Calculated properties

PBEsol+DMFT run on BaPd2Sb2 (No. 139), +3.6% uniaxial strain along [100] finished: largest persistent d-electron local moment in the paramagnet = 0.019 Bohr magnetons, maximum equal-time d-shell moment = 0.649 Bohr magnetons, effective mass enhancement = 1.015
r²SCAN run on Zr4CN (No. 119) finished: density of states N(E) averaged over approximately EF ± 0.2 eV = 0.439 states/eV per atom
PET-OMat-S (machine-learned potential) run on SrSc2HfO6 (P-6m2) (remark: without LO-TO splitting) finished: highest-frequency Γ mode without LO–TO splitting = 674 cm-1
r²SCAN run on ordered Cd0.2Hg0.8Se0.4Te0.6 (No. 12), at 3 GPa finished: longest Cd–neighbour distance in the first coordination sphere = 2.887 Å, ΔV/V = -5.214 %
r²SCAN run on ZrTeF2 (No. 59), on the lattice of ThTeF2 finished: median ħω of optical transitions = 2.477 eV
SevenNet-l3i5 (machine-learned potential) run on La2TiZnAs2O2 (No. 115) finished: elastic stiffness c44 = 27.27 GPa, Poisson's ratio from the Hill-averaged bulk and shear moduli = 0.304, speed of sound (longitudinal, polycrystalline) = 4.161 km/s, isotropic aggregate VS = 2.206 km/s, Debye temperature derived from elastic moduli = 272.9 K
HSE06 run on GeCl2F (No. 139) finished: calculated minimum direct band gap = 2.799 eV
r²SCAN run on IrRhPb4 (P4/mmm) finished: average volume per atom = 24 Å^3/atom